Simulation summary

r2SCAN+rVV10 predicts that AuSb<sub>3</sub>Zr<sub>2</sub> (space group No. 115) has an elongation of the equilibrium crystal habit of 1, a degree of flatness of the equilibrium particle shape of 1.16, a surface area fraction of the dominant form on the equilibrium crystal shape of 48 %, a surface energy weighted by Wulff facet area fractions of 1.13 J/m^2, an E<sub>f</sub> of a 5 nm nanoparticle of -0.424 eV per atom and an equilibrium crystal shape (ECS) sphericity Ψ of 0.92. DFT (r2SCAN) predicts that O<sub>19</sub>Sc<sub>20</sub> (space group No. 87) has an elongation of the equilibrium crystal habit of 1.04, a degree of flatness of the equilibrium particle shape of 1, a surface area fraction of the dominant form on the equilibrium crystal shape of 29 %, a surface energy weighted by Wulff facet area fractions of 1.187 J/m^2, an E<sub>f</sub> of a 5 nm nanoparticle of -2.940 eV per atom and an equilibrium crystal shape (ECS) sphericity Ψ of 0.94. DFT (r2SCAN) gives Fe8Ga (space group I4/mmm) an elongation of the equilibrium crystal habit of 1.008, a degree of flatness of the equilibrium particle shape of 1, a surface energy weighted by Wulff facet area fractions of 2.27 J/m^2, an E<sub>f</sub> of a 5 nm nanoparticle of 0.168 eV per atom and an equilibrium crystal shape (ECS) sphericity Ψ of 0.97. DFT (r2SCAN) gives SnTa<sub>2</sub> (space group No. 139) an elongation of the equilibrium crystal habit of 1, a degree of flatness of the equilibrium particle shape of 1.013, a surface area fraction of the dominant form on the equilibrium crystal shape of 46 %, a surface energy weighted by Wulff facet area fractions of 1.80 J/m^2, an E<sub>f</sub> of a 5 nm nanoparticle of 0.246 eV per atom and an equilibrium crystal shape (ECS) sphericity Ψ of 0.91. DFT (r2SCAN) gives perovskite CrO<sub>3</sub>Sc an elongation of the equilibrium crystal habit of 1.007, a degree of flatness of the equilibrium particle shape of 1.1, a surface energy weighted by Wulff facet area fractions of 1.74 J/m^2, an E<sub>f</sub> of a 5 nm nanoparticle of -2.988 eV per atom and an equilibrium crystal shape (ECS) sphericity Ψ of 0.92. DFT (r2SCAN) gives orthorhombic Gd<sub>2</sub>O<sub>5</sub>Ti an elongation of the equilibrium crystal habit of 1.21, a degree of flatness of the equilibrium particle shape of 1.13, a surface area fraction of the dominant form on the equilibrium crystal shape of 51 %, a surface energy weighted by Wulff facet area fractions of 1.005 J/m^2, an E<sub>f</sub> of a 5 nm nanoparticle of -3.546 eV per atom and an equilibrium crystal shape (ECS) sphericity Ψ of 0.88. rev-vdW-DF2 gives HfSe<sub>6</sub>Ta<sub>2</sub> (space group No. 12) an elongation of the equilibrium crystal habit of 1.08, a degree of flatness of the equilibrium particle shape of 2.43, a surface area fraction of the dominant form on the equilibrium crystal shape of 52 %, a surface energy weighted by Wulff facet area fractions of 0.35 J/m^2, an E<sub>f</sub> of a 5 nm nanoparticle of -0.882 eV per atom and an equilibrium crystal shape (ECS) sphericity Ψ of 0.77. r2SCAN+rVV10 gives Sb<sub>4</sub>V<sub>3</sub> (space group No. 12) an elongation of the equilibrium crystal habit of 1.05, a degree of flatness of the equilibrium particle shape of 1.085, a surface area fraction of the dominant form on the equilibrium crystal shape of 26 %, a surface energy weighted by Wulff facet area fractions of 1.17 J/m^2, an E<sub>f</sub> of a 5 nm nanoparticle of -0.062 eV per atom and an equilibrium crystal shape (ECS) sphericity Ψ of 0.94. DFT (r2SCAN) gives Sr2CeNb2N6 (space group I4/mmm) an elongation of the equilibrium crystal habit of 1, a degree of flatness of the equilibrium particle shape of 1.64, a surface area fraction of the dominant form on the equilibrium crystal shape of 38 %, a surface energy weighted by Wulff facet area fractions of 1.07 J/m^2, an E<sub>f</sub> of a 5 nm nanoparticle of -1.319 eV per atom and an equilibrium crystal shape (ECS) sphericity Ψ of 0.88. r2SCAN+rVV10 predicts that F<sub>3</sub>Y (space group No. 165) has an elongation of the equilibrium crystal habit of 1, a degree of flatness of the equilibrium particle shape of 1.05, a surface area fraction of the dominant form on the equilibrium crystal shape of 41 %, a surface energy weighted by Wulff facet area fractions of 0.889 J/m^2, an E<sub>f</sub> of a 5 nm nanoparticle of -4.439 eV per atom and an equilibrium crystal shape (ECS) sphericity Ψ of 0.92. DFT (r2SCAN) gives Al<sub>4</sub>Ga<sub>2</sub>O<sub>9</sub> (space group No. 165) an elongation of the equilibrium crystal habit of 1, a degree of flatness of the equilibrium particle shape of 1.17, a surface area fraction of the dominant form on the equilibrium crystal shape of 37 %, a surface energy weighted by Wulff facet area fractions of 1.80 J/m^2, an E<sub>f</sub> of a 5 nm nanoparticle of -2.765 eV per atom and an equilibrium crystal shape (ECS) sphericity Ψ of 0.94. DFT (r2SCAN) gives AlCo<sub>2</sub>Sc<sub>2</sub> (space group No. 71) an elongation of the equilibrium crystal habit of 1.04, a degree of flatness of the equilibrium particle shape of 1.22, a surface area fraction of the dominant form on the equilibrium crystal shape of 42 %, a surface energy weighted by Wulff facet area fractions of 1.699 J/m^2, an E<sub>f</sub> of a 5 nm nanoparticle of -0.156 eV per atom and an equilibrium crystal shape (ECS) sphericity Ψ of 0.95. DFT (r2SCAN) predicts that rock-salt PSc (space group No. 225) has an elongation of the equilibrium crystal habit of 1, a degree of flatness of the equilibrium particle shape of 1, a surface area fraction of the dominant form on the equilibrium crystal shape of 100 %, a surface energy weighted by Wulff facet area fractions of 0.84 J/m^2 and an E<sub>f</sub> of a 5 nm nanoparticle of -1.547 eV per atom. DFT (r2SCAN) predicts that FeSn<sub>2</sub>Zr<sub>6</sub> (space group No. 189) has an elongation of the equilibrium crystal habit of 1.05, a degree of flatness of the equilibrium particle shape of 1, a surface area fraction of the dominant form on the equilibrium crystal shape of 36.5 %, a surface energy weighted by Wulff facet area fractions of 1.62 J/m^2, an E<sub>f</sub> of a 5 nm nanoparticle of -0.112 eV per atom and an equilibrium crystal shape (ECS) sphericity Ψ of 0.97. r2SCAN+rVV10 gives B<sub>6</sub>Sc<sub>2</sub>Ta (space group No. 191) an elongation of the equilibrium crystal habit of 1.03, a degree of flatness of the equilibrium particle shape of 1, a surface area fraction of the dominant form on the equilibrium crystal shape of 60 %, a surface energy weighted by Wulff facet area fractions of 3.28 J/m^2, an E<sub>f</sub> of a 5 nm nanoparticle of -0.733 eV per atom and an equilibrium crystal shape (ECS) sphericity Ψ of 0.95. DFT (r2SCAN) gives Ir<sub>6</sub>O<sub>19</sub>Sr<sub>4</sub> (space group No. 197) an elongation of the equilibrium crystal habit of 1, a degree of flatness of the equilibrium particle shape of 1, a surface energy weighted by Wulff facet area fractions of 1.121 J/m^2, an E<sub>f</sub> of a 5 nm nanoparticle of -1.439 eV per atom and an equilibrium crystal shape (ECS) sphericity Ψ of 0.96. DFT (r2SCAN) gives Sb<sub>5</sub>Sc<sub>6</sub>Te (space group No. 12) an elongation of the equilibrium crystal habit of 1, a degree of flatness of the equilibrium particle shape of 1.001, a surface area fraction of the dominant form on the equilibrium crystal shape of 67 %, a surface energy weighted by Wulff facet area fractions of 0.54 J/m^2, an E<sub>f</sub> of a 5 nm nanoparticle of -1.049 eV per atom and an equilibrium crystal shape (ECS) sphericity Ψ of 0.81. DFT (r2SCAN) gives FeSiTa (space group No. 62) an elongation of the equilibrium crystal habit of 1.04, a degree of flatness of the equilibrium particle shape of 1.05, a surface area fraction of the dominant form on the equilibrium crystal shape of 38 %, a surface energy weighted by Wulff facet area fractions of 2.45 J/m^2, an E<sub>f</sub> of a 5 nm nanoparticle of -0.260 eV per atom and an equilibrium crystal shape (ECS) sphericity Ψ of 0.94. r2SCAN+rVV10 predicts that CaTb<sub>2</sub>Zn<sub>3</sub> (space group No. 123) has an elongation of the equilibrium crystal habit of 1, a degree of flatness of the equilibrium particle shape of 1.034, a surface area fraction of the dominant form on the equilibrium crystal shape of 28 %, a surface energy weighted by Wulff facet area fractions of 1.21 J/m^2, an E<sub>f</sub> of a 5 nm nanoparticle of -0.128 eV per atom and an equilibrium crystal shape (ECS) sphericity Ψ of 0.96. DFT (r2SCAN) gives O<sub>6</sub>V<sub>2</sub>W (space group No. 136) an elongation of the equilibrium crystal habit of 1.52, a degree of flatness of the equilibrium particle shape of 1, a surface area fraction of the dominant form on the equilibrium crystal shape of 61 %, a surface energy weighted by Wulff facet area fractions of 1.05 J/m^2, an E<sub>f</sub> of a 5 nm nanoparticle of -2.446 eV per atom and an area fraction of {001} facets in the Wulff shape of 4.3 %. DFT (r2SCAN) predicts that LiMn2Al8 (space group Cm) has an elongation of the equilibrium crystal habit of 1.02, a degree of flatness of the equilibrium particle shape of 1.1, a surface area fraction of the dominant form on the equilibrium crystal shape of 21 %, a surface energy weighted by Wulff facet area fractions of 1.17 J/m^2, an E<sub>f</sub> of a 5 nm nanoparticle of -0.027 eV per atom and an equilibrium crystal shape (ECS) sphericity Ψ of 0.94. DFT (r2SCAN) predicts that Os<sub>2</sub>Sc<sub>3</sub>Tl (space group No. 123) (remark: with most of the surface rearranged) has an elongation of the equilibrium crystal habit of 1, a degree of flatness of the equilibrium particle shape of 1.533, a surface area fraction of the dominant form on the equilibrium crystal shape of 40 %, a surface energy weighted by Wulff facet area fractions of 1.48 J/m^2, an E<sub>f</sub> of a 5 nm nanoparticle of -0.235 eV per atom and an equilibrium crystal shape (ECS) sphericity Ψ of 0.90. DFT (r2SCAN) predicts that holmium nickel silicide (HoNi2Si3) (space group I4/mmm) has an elongation of the equilibrium crystal habit of 1.15, a degree of flatness of the equilibrium particle shape of 1, a surface energy weighted by Wulff facet area fractions of 1.68 J/m^2, an E<sub>f</sub> of a 5 nm nanoparticle of -0.524 eV per atom and an equilibrium crystal shape (ECS) sphericity Ψ of 0.93. r2SCAN+rVV10 predicts that Ta5Se2 (space group I4/mmm) has an elongation of the equilibrium crystal habit of 1, a degree of flatness of the equilibrium particle shape of 6.5, a surface area fraction of the dominant form on the equilibrium crystal shape of 77 %, a surface energy weighted by Wulff facet area fractions of 0.66 J/m^2, an E<sub>f</sub> of a 5 nm nanoparticle of -0.297 eV per atom and an equilibrium crystal shape (ECS) sphericity Ψ of 0.55.